With HSE06, we obtain for Ni on Si's site near the interface of pseudomorphic Si0.75Ge0.25 on Si(001) (1.9 Å from interface 1 into the Si, bonded to 4 Si atoms) (remark: one site in one model; this method missed its lab check) an isotropic Ni-61 hyperfine coupling of the atom with the most spin (charge state -1) of 33.2 MHz.